Relaxed structures from a DFT study of these cases:
- Sn on Ga's site with added F near the interface of amorphous HfO2 on amorphous InGaZnO4
- Sn on Ga's site near the interface of amorphous HfO2 on amorphous InGaZnO4

They can include metastable forms and reference structures, such as a clean host or a free molecule. Learned potentials proposed many of the starting structures, and made any amorphous part.

A periodic cell (FGa19Hf40In20O160SnZn20, charge +2), relaxed in r2SCAN:
261
Lattice="11 0 0 0 11 0 0 0 26.3517" pbc="T T T"
O 7.864 1.008 0.074
O 6.068 8.39 0.089
In 1.725 9.322 0.222
O 4.391 5.721 0.44
O 5.188 0.096 0.46
Ga 0.873 4.364 0.723
O 3.437 8.269 0.671
In 9.51 2.193 0.891
O 10.367 5.608 0.878
Zn 5.215 2.045 0.994
O 0.206 7.98 1.116
Zn 6.987 7.52 1.592
O 7.598 9.779 1.552
O 7.175 5.427 1.703
In 4.825 9.573 1.806
In 9.71 9.601 1.837
O 0.763 10.307 1.84
In 1.88 1.058 1.917
Zn 7.248 0.609 2.013
O 0.785 2.878 2.004
O 1.851 5.404 1.972
O 3.667 2.155 2.194
Ga 8.998 5.518 2.231
In 3.648 6.607 2.244
O 6.684 2.434 2.293
O 8.786 7.474 2.263
Ga 0.659 6.797 2.47
O 9.247 0.829 2.604
O 9.231 3.666 2.643
O 5.374 7.769 2.773
O 3.217 10.453 2.845
Zn 2.926 3.777 2.872
Zn 6.213 4.195 2.941
O 1.988 7.85 3.131
O 5.87 10.919 3.334
O 4.507 4.854 3.434
O 10.449 5.955 3.622
Ga 1.621 9.633 3.578
Zn 4.22 0.944 3.72
In 0.101 3.87 3.805
Zn 8.185 2.45 3.876
O 10.332 9.3 3.9
O 1.228 0.62 4.089
O 7.673 6.009 4.51
In 9.129 7.624 4.507
In 10.195 0.375 4.584
O 1.992 4.023 4.568
In 5.8 7.22 4.754
Ga 6.85 10.41 4.788
O 3.683 6.813 4.893
O 7.305 8.686 4.94
O 6.74 3.295 4.967
O 8.166 0.713 5.186
O 10.163 2.627 5.163
O 3.714 1.75 5.381
O 2.071 9.433 5.44
In 3.664 4.797 5.526
Ga 7.26 4.819 5.856
Zn 5.407 2.175 6.048
In 2.018 0.622 6.103
Ga 3.002 7.986 6.091
O 5.946 0.113 6.241
O 5.639 5.609 6.281
O 9.926 7.523 6.456
O 10.964 10.748 6.471
O 4.767 8.465 6.658
Zn 0.414 8.801 6.729
Ga 10.597 3.029 6.919
Ga 7.716 0.968 7.06
O 0.081 4.747 7.311
O 8.335 4.857 7.349
O 1.835 7.389 7.363
Ga 4.882 10.145 7.408
O 3.303 4.436 7.54
Ga 9.761 6.059 7.511
O 0.968 1.918 7.6
O 6.439 2.24 7.68
Zn 5.576 6.962 7.691
O 3.162 10.738 7.724
O 9.16 2.158 7.758
Zn 1.746 5.552 8.017
O 8.477 10.559 7.959
In 10.386 0.367 8.428
O 7.207 7.242 8.649
O 0.649 9.531 8.771
In 7.765 3.46 8.91
O 5.815 10.445 8.927
Zn 1.986 2.286 9.155
Ga 4.201 4.514 9.232
O 4.506 6.435 9.181
In 7.557 9.183 9.17
O 10.265 6.562 9.256
Ga 2.423 10.018 9.293
Zn 5.436 1.343 9.401
O 3.911 2.647 9.555
Ga 10.892 8.243 9.861
O 6.086 4.501 9.976
O 2.411 5.351 10.025
O 3.691 8.919 10.059
O 2.028 0.483 10.274
O 7.053 1.989 10.287
O 9.98 0.917 10.384
Ga 3.178 7.106 10.416
O 9.299 8.954 10.431
In 6.333 6.617 10.537
O 8.982 3.943 10.594
Ga 9.642 5.656 10.76
O 1.32 2.77 10.942
O 1.345 7.78 10.912
O 6.55 8.768 11.031
O 4.928 0.576 11.202
Ga 4.958 9.728 11.272
In 8.191 0.678 11.352
Zn 0.52 0.532 11.519
In 3.317 1.844 11.573
Ga 1.729 4.425 11.589
O 8.212 6.438 11.601
Zn 6.741 3.405 11.695
O 4.509 6.801 11.8
O 0.023 5.181 11.89
O 3.502 3.97 12.121
In 9.886 3.199 12.419
In 8.723 8.487 12.429
F 2.579 9.674 12.352
O 10.879 9.874 12.508
O 7.888 2.183 12.892
Ga 4.436 5.323 12.869
Sn 1.152 8.384 12.887
O 8.043 10.505 13.009
O 6.176 4.604 13.119
O 4.95 9.779 13.146
O 10.799 1.516 13.162
O 2.76 1.126 13.421
O 10.452 7.386 13.355
O 2.118 6.659 13.454
O 1.19 3.868 13.613
Zn 7.834 5.769 13.661
O 7.506 7.644 13.866
O 9.434 4.561 13.976
Zn 5.932 8.498 14.016
Zn 10.092 10.794 13.964
Hf 0.283 5.652 14.15
Zn 3.447 10.41 14.172
Hf 1.406 2.087 14.505
Hf 7.312 0.99 14.624
O 4.31 5.58 14.72
O 1.891 8.829 14.801
O 5.582 2.265 15.077
Hf 3.066 7.157 15.347
Hf 5.687 4.254 15.376
O 8.816 10.878 15.424
O 0.549 0.277 15.503
O 4.818 8.257 15.542
O 7.377 5.185 15.626
O 8.348 2.363 15.716
O 1.695 5.687 15.84
O 6.011 10.845 15.789
O 2.812 2.629 15.912
O 0.011 2.776 15.946
O 10.234 5.977 15.907
O 3.225 10.796 16.079
Hf 9.191 4.253 16.179
Hf 9.89 1.149 16.573
Hf 4.462 1.281 16.559
Hf 1.293 9.75 16.707
O 7.538 7.86 16.931
O 10.806 8.252 17.119
Hf 6.026 9.189 17.084
O 2.421 7.861 17.19
O 5.398 4.344 17.321
Hf 0.6 6.407 17.446
Hf 1.727 3.33 17.538
O 10.872 4.332 17.688
O 10.321 10.585 17.813
O 5.837 1.528 18.047
O 8.303 4.609 17.955
O 5.138 7.52 18.039
Hf 6.789 6.111 18.122
Hf 9.03 8.694 18.133
O 9.263 1.938 18.331
O 3.442 2.293 18.314
O 7.552 10.11 18.335
O 2.13 10.272 18.396
O 2.101 5.143 18.573
O 4.907 10.066 18.598
O 0.963 1.946 18.707
Hf 3.492 8.536 19.038
Hf 5.216 3.27 19.153
O 8.132 7.167 19.249
Hf 9.793 3.728 19.304
O 10.582 6.186 19.322
Hf 6.271 0.303 19.743
Hf 9.811 0.402 19.68
Hf 2.556 0.837 19.723
O 5.832 5.32 19.698
O 1.651 7.782 19.732
O 9.976 9.084 19.94
O 6.819 2.525 20.197
O 4.548 1.29 20.414
Hf 1.366 5.772 20.379
O 8.618 4.749 20.535
O 8.126 0.081 20.739
O 0.569 0.195 20.687
O 0.378 4.057 20.729
O 4.255 7.629 20.686
O 2.963 9.934 20.654
O 9.703 2.175 20.797
O 4.153 3.855 20.786
Hf 9.251 6.634 20.94
Hf 0.796 9.124 21.077
O 2.267 2.044 21.392
O 5.985 9.963 21.474
Hf 4.661 5.738 21.576
Hf 7.516 3.564 21.769
O 0.137 7.045 21.77
Hf 0.384 2.276 21.904
O 7.924 7.825 21.866
O 2.535 5.941 21.989
Hf 4.112 2.354 22.32
O 6.495 5.228 22.287
Hf 4.178 9.24 22.275
Hf 7.909 9.784 22.346
O 2.08 8.684 22.636
O 10.077 9.589 22.556
O 3.999 0.24 22.851
O 6.149 2.432 22.9
O 8.931 5.616 22.869
O 5.087 7.394 23.117
O 4.142 4.304 23.201
O 8.692 2.91 23.288
O 0.605 0.837 23.473
O 0.396 3.428 23.548
Hf 1.514 6.956 23.46
Hf 7.238 6.738 23.567
O 8.495 0.137 23.984
O 7.268 8.779 24.087
O 3.263 2.152 24.31
Hf 9.677 4.424 24.382
Hf 10.383 10.441 24.374
O 3.956 9.277 24.527
O 6.103 0.31 24.563
Hf 7.288 1.995 24.582
O 0.067 6.035 24.61
O 2.937 6.328 24.716
Hf 4.104 0.259 24.871
O 5.869 5.82 24.889
O 0.58 8.645 24.887
Hf 1.191 2.074 25.027
Hf 3.987 4.338 25.16
O 8.461 6.345 25.269
Hf 4.556 7.416 25.319
O 5.569 3.07 25.729
O 8.235 3.579 25.668
Hf 7.244 10.013 25.756
O 10.764 0.821 25.931
O 10.742 3.353 25.944
Hf 10.13 7.287 25.878
O 9.274 9.273 25.919
O 2.256 3.7 26.022
O 2.366 0.403 26.112
Zn 6.829 4.821 26.261

A periodic cell (FGa19Hf40In20O160SnZn20, charge +1, net moment 1 μB), relaxed in r2SCAN:
261
Lattice="11 0 0 0 11 0 0 0 26.3517" pbc="T T T"
O 7.897 1.029 0.031
O 6.069 8.386 0.075
In 1.728 9.314 0.236
O 4.388 5.706 0.423
O 5.188 0.081 0.452
Ga 0.862 4.347 0.716
O 3.446 8.264 0.655
In 9.527 2.165 0.902
O 10.357 5.588 0.852
Zn 5.231 2.024 0.998
O 0.215 7.958 1.112
O 7.624 9.773 1.512
Zn 6.984 7.505 1.585
O 7.179 5.43 1.686
In 4.838 9.569 1.812
O 0.743 10.297 1.834
In 1.877 1.042 1.92
In 9.695 9.573 1.851
Zn 7.269 0.595 2.043
O 0.763 2.852 1.984
O 1.839 5.381 1.971
O 3.661 2.144 2.192
Ga 8.994 5.512 2.218
In 3.645 6.593 2.204
O 6.659 2.429 2.307
O 8.795 7.463 2.28
Ga 0.66 6.783 2.478
O 9.268 0.834 2.62
O 9.228 3.661 2.636
O 5.363 7.751 2.766
O 3.196 10.439 2.825
Zn 2.937 3.769 2.871
Zn 6.197 4.198 2.901
O 1.995 7.837 3.122
O 4.501 4.869 3.431
O 5.839 10.87 3.357
O 10.458 5.934 3.623
Ga 1.607 9.618 3.578
Zn 4.215 0.925 3.718
Zn 8.146 2.443 3.842
In 0.097 3.85 3.793
O 10.347 9.29 3.914
O 1.225 0.612 4.09
O 7.669 5.994 4.512
In 9.124 7.608 4.5
In 10.189 0.377 4.583
O 1.99 3.998 4.563
In 5.789 7.196 4.738
Ga 6.838 10.389 4.796
O 3.67 6.805 4.919
O 6.739 3.275 4.98
O 7.297 8.664 4.952
O 8.16 0.695 5.188
O 10.168 2.622 5.169
O 3.711 1.728 5.386
O 2.057 9.423 5.441
In 3.658 4.787 5.519
Ga 7.255 4.801 5.852
Zn 5.404 2.167 6.048
In 2.008 0.619 6.104
Ga 2.995 7.987 6.106
O 5.946 0.108 6.251
O 5.634 5.594 6.28
O 9.922 7.516 6.455
O 10.956 10.751 6.479
O 4.758 8.468 6.661
Zn 0.401 8.805 6.724
Ga 10.597 3.03 6.918
Ga 7.708 0.97 7.054
O 0.075 4.749 7.321
O 8.327 4.859 7.351
O 1.825 7.402 7.386
Ga 4.873 10.148 7.407
O 3.29 4.425 7.537
Ga 9.751 6.057 7.513
O 0.964 1.921 7.605
O 6.444 2.242 7.675
Zn 5.576 6.96 7.674
O 3.144 10.72 7.724
O 9.165 2.16 7.767
Zn 1.744 5.556 8.005
O 8.461 10.572 7.979
In 10.373 0.376 8.436
O 7.195 7.252 8.65
O 0.625 9.536 8.788
In 7.748 3.451 8.899
O 5.783 10.427 8.937
Zn 1.973 2.305 9.161
Ga 4.206 4.51 9.218
O 4.484 6.439 9.153
In 7.518 9.197 9.179
O 10.242 6.56 9.265
Ga 2.405 10.02 9.296
Zn 5.414 1.314 9.449
O 3.897 2.651 9.569
Ga 10.855 8.245 9.863
O 6.083 4.513 9.961
O 2.395 5.358 10.021
O 3.634 8.918 10.118
O 1.997 0.506 10.248
O 7.034 2 10.302
O 9.96 0.908 10.41
Ga 3.166 7.096 10.405
O 9.257 8.952 10.428
In 6.325 6.62 10.525
O 8.948 3.951 10.609
Ga 9.62 5.662 10.774
O 1.306 7.787 10.929
O 1.286 2.781 10.953
O 6.522 8.765 11.058
O 4.911 0.532 11.282
Ga 4.919 9.698 11.343
In 8.157 0.674 11.359
Zn 0.504 0.464 11.514
In 3.317 1.825 11.571
Ga 1.736 4.431 11.577
O 8.197 6.449 11.618
Zn 6.816 3.439 11.687
O 4.506 6.745 11.758
O 0.018 5.175 11.885
O 3.498 3.954 12.121
F 2.288 9.917 12.34
In 9.948 3.178 12.383
In 8.683 8.528 12.444
O 10.702 9.815 12.526
Ga 4.457 5.296 12.846
O 7.968 2.202 12.89
Sn 1.107 8.396 12.886
O 7.852 10.529 13.017
O 6.207 4.604 13.123
O 10.872 1.493 13.155
O 4.631 9.392 13.16
O 2.112 6.686 13.446
O 10.44 7.358 13.365
O 2.86 1.194 13.485
O 1.206 3.881 13.608
Zn 7.873 5.807 13.663
O 7.548 7.675 13.932
O 9.45 4.548 13.973
Zn 5.923 8.444 14.034
Zn 10.175 10.81 14.021
Hf 0.284 5.658 14.14
Zn 3.397 10.42 14.178
Hf 1.441 2.116 14.499
Hf 7.341 0.993 14.591
O 4.326 5.596 14.695
O 1.878 8.848 14.795
O 5.615 2.268 15.045
Hf 5.711 4.261 15.342
Hf 3.062 7.161 15.322
O 8.85 10.889 15.404
O 0.588 0.29 15.502
O 8.376 2.368 15.714
O 7.39 5.207 15.658
O 4.857 8.19 15.696
O 6.035 10.826 15.744
O 1.719 5.704 15.834
O 2.836 2.67 15.918
O 0.031 2.779 15.94
O 10.253 5.98 15.906
O 3.261 10.812 16.095
Hf 9.224 4.243 16.154
Hf 4.47 1.325 16.533
Hf 9.913 1.159 16.573
Hf 1.291 9.756 16.72
O 7.546 7.872 16.957
O 10.808 8.254 17.113
Hf 6.081 9.255 17.091
O 2.408 7.878 17.178
O 5.4 4.276 17.279
Hf 0.612 6.413 17.447
Hf 1.753 3.35 17.546
O 10.893 4.338 17.676
O 10.377 10.591 17.799
O 8.336 4.583 17.942
O 5.1 7.479 17.948
O 5.828 1.487 18.033
Hf 6.877 6.057 18.065
Hf 9.054 8.685 18.144
O 9.276 1.927 18.327
O 3.451 2.3 18.316
O 7.622 10.148 18.327
O 2.164 10.292 18.388
O 2.116 5.164 18.57
O 4.979 10 18.645
O 0.972 1.973 18.712
Hf 3.457 8.561 19.03
Hf 5.237 3.264 19.144
O 8.151 7.142 19.237
Hf 9.832 3.708 19.301
O 10.591 6.194 19.309
O 5.853 5.319 19.618
Hf 9.816 0.392 19.676
Hf 2.567 0.854 19.733
O 1.637 7.801 19.729
Hf 6.288 0.307 19.771
O 9.982 9.107 19.933
O 6.839 2.515 20.18
O 4.561 1.288 20.41
Hf 1.375 5.788 20.383
O 8.631 4.721 20.501
O 4.276 7.614 20.61
O 2.977 9.942 20.645
O 0.584 0.196 20.673
O 0.394 4.067 20.725
O 8.141 0.087 20.753
O 9.728 2.167 20.789
O 4.187 3.859 20.775
Hf 9.259 6.599 20.944
Hf 0.786 9.136 21.101
O 2.281 2.058 21.39
O 6.005 9.962 21.473
Hf 4.674 5.745 21.559
Hf 7.539 3.556 21.771
O 0.143 7.032 21.765
Hf 0.398 2.276 21.916
O 7.957 7.817 21.853
O 2.555 5.955 21.975
O 6.51 5.229 22.239
Hf 4.134 2.362 22.332
Hf 4.193 9.248 22.274
Hf 7.925 9.772 22.354
O 10.116 9.57 22.544
O 2.097 8.682 22.621
O 4.016 0.238 22.844
O 8.93 5.574 22.838
O 6.165 2.433 22.879
O 5.092 7.393 23.069
O 4.155 4.308 23.197
O 8.718 2.89 23.281
O 0.62 0.832 23.458
O 0.418 3.427 23.545
Hf 1.531 6.958 23.469
Hf 7.242 6.728 23.556
O 8.522 0.115 23.955
O 7.267 8.769 24.074
O 3.274 2.143 24.303
Hf 9.679 4.422 24.386
Hf 10.395 10.43 24.378
O 3.981 9.271 24.501
O 6.122 0.31 24.555
Hf 7.309 1.992 24.592
O 0.083 6.024 24.593
O 2.951 6.329 24.698
Hf 4.125 0.25 24.875
O 5.893 5.831 24.866
O 0.611 8.627 24.879
Hf 1.207 2.058 25.024
Hf 3.992 4.341 25.169
O 8.49 6.348 25.225
Hf 4.581 7.411 25.315
O 8.226 3.605 25.638
O 5.565 3.06 25.723
Hf 7.262 10.013 25.768
O 10.791 0.794 25.917
O 10.736 3.323 25.931
Hf 10.148 7.281 25.865
O 9.294 9.254 25.881
O 2.25 3.697 26.01
O 2.38 0.391 26.106
Zn 6.813 4.815 26.255

A periodic cell (FGa19Hf40In20O160SnZn20, charge +2), relaxed in HSE06:
261
Lattice="11 0 0 0 11 0 0 0 26.3517" pbc="T T T"
O 7.886 1.033 0.028
O 6.058 8.407 0.071
In 1.712 9.325 0.221
O 4.358 5.724 0.424
O 5.178 0.086 0.466
Ga 0.869 4.337 0.716
O 3.425 8.285 0.655
In 9.52 2.15 0.871
O 10.391 5.61 0.862
Zn 5.225 2.023 0.989
O 0.196 7.98 1.105
O 7.662 9.77 1.494
Zn 6.983 7.494 1.555
O 7.191 5.424 1.656
In 9.706 9.549 1.842
In 4.836 9.562 1.798
O 0.747 10.299 1.839
In 1.891 1.038 1.907
Zn 7.263 0.579 2.036
O 0.802 2.855 1.994
O 1.841 5.378 1.972
O 3.658 2.145 2.195
Ga 9.002 5.51 2.202
In 3.624 6.609 2.183
O 6.621 2.416 2.342
O 8.787 7.447 2.283
Ga 0.645 6.775 2.446
O 9.248 0.886 2.631
O 9.249 3.669 2.606
O 5.355 7.742 2.739
Zn 6.179 4.213 2.838
O 3.213 10.435 2.814
Zn 2.939 3.774 2.873
O 1.981 7.823 3.111
O 4.508 4.888 3.439
O 5.867 10.834 3.38
Ga 1.639 9.613 3.55
O 10.464 5.931 3.616
Zn 4.253 0.924 3.686
Zn 8.152 2.453 3.788
In 0.114 3.861 3.769
O 10.299 9.297 3.904
O 1.237 0.593 4.076
In 10.202 0.382 4.544
O 7.677 5.975 4.492
In 9.114 7.601 4.479
O 2.002 4.007 4.577
In 5.807 7.152 4.681
Ga 6.857 10.359 4.822
O 3.704 6.834 4.936
O 6.812 3.24 5.03
O 7.278 8.624 4.977
O 8.193 0.644 5.211
O 10.237 2.622 5.156
O 3.764 1.682 5.383
O 2.06 9.415 5.424
In 3.656 4.826 5.504
Ga 7.28 4.8 5.846
In 2.033 0.621 6.05
Zn 5.452 2.156 6.033
Ga 3.019 8.008 6.116
O 6.01 0.079 6.317
O 5.659 5.596 6.266
O 9.93 7.509 6.428
O 10.968 10.753 6.446
O 4.752 8.483 6.72
Zn 0.408 8.797 6.655
Ga 10.668 3.03 6.893
Ga 7.755 0.991 7.037
O 0.101 4.743 7.359
O 8.346 4.899 7.357
O 1.837 7.407 7.375
Ga 4.884 10.158 7.426
O 3.324 4.447 7.526
Ga 9.799 6.065 7.502
O 1.025 1.91 7.59
O 6.478 2.236 7.693
O 9.205 2.181 7.721
Zn 5.6 6.964 7.652
O 3.162 10.749 7.682
Zn 1.776 5.567 8.004
O 8.454 10.636 8.08
In 10.419 0.39 8.361
O 7.196 7.277 8.673
O 0.633 9.545 8.763
In 7.823 3.47 8.87
O 5.743 10.4 9.031
Zn 2.088 2.247 9.131
Ga 4.24 4.525 9.192
O 4.529 6.43 9.162
In 7.618 9.171 9.192
Ga 2.388 10.02 9.21
O 10.28 6.613 9.261
Zn 5.512 1.414 9.417
O 3.973 2.686 9.582
O 6.129 4.509 9.945
Ga 10.922 8.276 9.887
O 3.624 8.905 9.997
O 2.429 5.358 10.051
O 2.215 0.469 10.273
O 10.131 0.953 10.304
O 7.151 2.012 10.265
Ga 3.212 7.084 10.409
In 6.333 6.604 10.521
O 9.341 8.981 10.489
O 9.006 3.966 10.601
Ga 9.65 5.683 10.741
Ga 5.015 9.844 10.847
O 1.406 2.74 10.94
O 1.411 7.871 10.946
O 6.529 8.787 11.047
O 5.042 0.598 11.332
In 8.367 0.746 11.251
Zn 0.667 0.762 11.472
In 3.429 1.855 11.593
Zn 6.804 3.462 11.637
Ga 1.736 4.409 11.592
O 8.205 6.445 11.566
O 4.531 6.727 11.763
O 0.044 5.235 11.873
O 3.48 3.941 12.207
In 8.602 8.458 12.401
In 9.879 3.312 12.472
O 0.312 10.085 12.496
F 4.178 9.319 12.714
O 7.941 2.219 12.839
Ga 4.467 5.294 12.875
Sn 1.165 8.404 12.893
O 8.251 10.532 12.851
O 10.769 1.616 13.146
O 6.191 4.583 13.121
O 10.438 7.517 13.345
O 2.683 1.051 13.363
O 2.097 6.709 13.459
O 1.131 3.912 13.619
Zn 7.752 5.85 13.719
O 7.334 7.71 13.787
Zn 10.136 10.817 13.834
Zn 5.777 8.663 13.87
O 9.402 4.671 13.971
Hf 0.268 5.715 14.156
Zn 3.426 10.493 14.281
O 5.684 10.702 14.395
Hf 7.348 1.113 14.474
Hf 1.379 2.106 14.49
O 4.32 5.621 14.715
O 2.02 8.953 14.69
O 5.595 2.3 15.089
Hf 3.085 7.203 15.33
O 8.795 10.966 15.284
Hf 5.679 4.279 15.402
O 0.544 0.302 15.473
O 4.765 8.362 15.48
O 7.357 5.214 15.649
O 8.35 2.437 15.67
O 1.673 5.756 15.811
O 5.987 10.862 15.813
O 2.781 2.704 15.883
O 0.011 2.783 15.931
O 10.226 6.015 15.904
Hf 9.181 4.291 16.181
O 3.225 10.905 16.163
Hf 9.859 1.163 16.512
Hf 4.396 1.423 16.599
Hf 1.257 9.785 16.738
O 7.524 7.778 16.951
O 2.4 7.919 17.139
O 10.797 8.269 17.102
Hf 5.969 9.015 17.114
O 5.368 4.263 17.327
Hf 1.688 3.347 17.541
Hf 0.598 6.431 17.454
O 10.849 4.349 17.664
O 10.304 10.595 17.738
O 5.795 1.472 18.038
O 8.293 4.59 17.951
O 5.115 7.432 18.027
Hf 9.005 8.67 18.135
Hf 6.794 6.061 18.18
O 9.257 1.928 18.285
O 3.409 2.315 18.303
O 7.511 10.056 18.263
O 2.075 10.278 18.413
O 2.07 5.159 18.551
O 4.912 9.969 18.619
O 0.943 1.966 18.711
Hf 3.475 8.506 19.075
Hf 5.204 3.233 19.201
Hf 9.789 3.698 19.294
O 10.559 6.189 19.309
O 8.117 7.16 19.274
Hf 9.824 0.395 19.639
Hf 6.253 0.244 19.73
Hf 2.538 0.832 19.743
O 5.821 5.256 19.713
O 1.622 7.767 19.698
O 9.989 9.133 19.881
O 6.81 2.491 20.198
O 4.53 1.279 20.386
Hf 1.338 5.772 20.382
O 8.607 4.709 20.512
O 2.957 9.921 20.638
O 8.127 0.038 20.671
O 0.572 0.193 20.674
O 0.358 4.052 20.712
O 4.223 7.599 20.695
O 9.716 2.144 20.757
O 4.14 3.834 20.81
Hf 9.237 6.585 20.955
Hf 0.773 9.122 21.072
O 2.258 2.038 21.393
O 5.988 9.953 21.456
Hf 4.635 5.72 21.613
O 0.128 7.037 21.745
Hf 7.482 3.566 21.77
Hf 0.372 2.258 21.899
O 7.951 7.818 21.863
O 2.507 5.918 21.984
Hf 4.107 2.338 22.344
O 6.485 5.237 22.283
Hf 4.172 9.226 22.283
Hf 7.91 9.774 22.328
O 10.098 9.576 22.521
O 2.074 8.672 22.605
O 4.012 0.227 22.846
O 8.915 5.587 22.845
O 6.137 2.429 22.892
O 5.083 7.4 23.104
O 8.689 2.898 23.248
O 4.134 4.295 23.217
O 0.602 0.832 23.453
O 0.388 3.407 23.538
Hf 1.519 6.954 23.461
Hf 7.229 6.742 23.567
O 8.506 0.124 23.936
O 7.267 8.784 24.062
O 3.253 2.118 24.305
Hf 9.678 4.409 24.358
Hf 10.382 10.426 24.354
O 3.95 9.27 24.502
O 6.11 0.307 24.568
Hf 7.301 1.981 24.573
O 0.068 6.022 24.576
O 2.94 6.339 24.694
Hf 4.115 0.24 24.875
O 5.881 5.848 24.884
O 0.605 8.63 24.875
Hf 1.194 2.056 25.014
Hf 3.986 4.355 25.183
O 8.485 6.349 25.236
Hf 4.562 7.419 25.32
O 8.234 3.584 25.609
O 5.554 3.078 25.734
Hf 10.147 7.28 25.849
Hf 7.27 10.013 25.757
O 10.777 0.793 25.902
O 10.732 3.327 25.939
O 9.294 9.249 25.853
O 2.244 3.693 25.999
O 2.366 0.385 26.112
Zn 6.843 4.809 26.218
